Simulation summary

Crystal	Case	Method	Theoretical VBM–CBM gap [eV]	observed
3R-InAgO2	[1-100], [11-20] shear strain component = +3.38%	SCAN+rVV10	0.58	unstrained InAgO2 (α, delafossite, R-3m): band gap = 1.92 eV